Compound & Space group & Theory & Calculated energy gap [eV] \\
\hline
In2Sn3S7 & P21/m & HSE06 hybrid DFT & 1.1 \\